Calculated properties

PET-OMAD-S (machine-learned potential) predicts that orthorhombic TaMo₂ (Cmcm, No. 63) has a polycrystalline shear modulus in the Voigt-Reuss-Hill approximation of 84.68 GPa, an E_VRH of 226.8 GPa, a Poisson's ratio (Voigt–Reuss–Hill average) of 0.339, a longitudinal sound speed in the polycrystalline material of 5.191 km s⁻¹, an isotropic aggregate VS of 2.563 km s⁻¹ and a Debye temperature from elastic constants of 339.9 K.
DFT-PBEsol predicts that Mg5SSe4 (Immm) has a static dielectric constant κ of 18.